Computed values

crystal; symmetry; case; theory; remark; result
CdZnO2; P-4m2; point defect Hg_Zn, 1 in every 8 substituted; mBJ; -; "calculated largest eigenvalue gap in the neighborhood of the Fermi level 1.374 eV; calculated occupied-unoccupied gap 1.374 eV"
KCNSe; P21/c; (010) surface, 7.5 Å film; DFT-HSE06; -; γ_surf 0.10 J/m^2
Na2PuCl6; C2/m; -; DFT-r2SCAN; doubtful: the run may have ended in a false, metastable or unconverged electronic or spin state; electron band mass 6.85 m_0
SrRhAuGa2(110); P4/nmm; 4.4 Å thin film; DFT-HSE06; -; density of states within about 0.2 eV of the Fermi energy 0.385 states/eV per atom
Hf4FeSi(110); P4/mcc; 9.0 Å thin film; r²SCAN+rVV10; -; γ_surf 2.20 J/m^2
Nb2WS4Se2; -; two-dimensional (2D) nanosheet; vdW-DF3-opt2; doubtful; work function Φ 6.16 eV
ZrMoSi; Fmmm; -; DFT (LDA); -; calculated band gap Eg 0.00 eV
Sr2ScO3F(100); P4/nmm; 8.0 Å thin film; DFT-PBEsol; -; ionization potential 4.60 eV
AuSb(110); Fm-3m; 6.0 Å thin film; BEEF-vdW; -; density of states within about 0.2 eV of the Fermi energy 0.575 states/eV per atom
Na2LiRhH6(110); Fm-3m; 7.6 Å thin film; DFT-HSE06; -; calculated minimum direct band gap 3.847 eV
NpRu2Si2(100); I4/mmm; 4.1 Å thin film; PBEsol+SOC; -; work function Φ 4.56 eV
HfSn2SiO8; Immm; -; r²SCAN+D3(BJ); -; electron band mass 0.33 m_0
RbTlZn2Sb2(11-20); P-3m1; 4.5 Å thin film; DFT-PBEsol; -; γ_surf 0.43 J/m^2
CuIn5; I4/mcm; point defect Pt_Cu, 1 in every 4 substituted; DFT-PBEsol; -; density of states within about 0.4 eV of the Fermi energy 0.347 states/eV per atom
Au4Al3; I4/mmm; -; DFT-HSE06; -; density of states within about 0.2 eV of the Fermi energy 0.107 states/eV per atom
Sn6As2Se3S; P-1; neutral point defect V_As, relative to the pure elements, supercell of 36 atoms; DFT-HSE06; doubtful: it includes the strain energy of another functional's geometry; E_form 0.12 eV